| compound | system | theory | remark | segregation energy relative to a substitutional site in bulk Mo (negative = favorable segregation) [eV] |
|---|---|---|---|---|
| V at the Σ5 (310)/[001] symmetric tilt GB in body-centred cubic Mo | replacing Mo at the most compressed boundary site, coverage of one solute atom per 0.78 nm² | DFT-r2SCAN | this method missed its lab check | 0.05 |